1. L12 FePd3: optB86b-vdW cell parameter a 3.857 Å; vs measured: a = 3.854 Å (AuCu3 type, 296 K, partially ordered, 12% Pd on Fe sites, X-ray powder diffraction)